DFT results

Task: estimate the r2SCAN result for W at the Σ9 (114)[1-10] symmetric tilt boundary in body-centred cubic Mo (Mo-site substitution, solute areal density 2.37 nm⁻²) (remark: the solute's site lies off the boundary plane).
Answer: shortest W–Mo interatomic distance 2.69 Å, Bader charge of the W solute -0.13 e and expansion normal to the boundary relative to the clean boundary 0.01 Å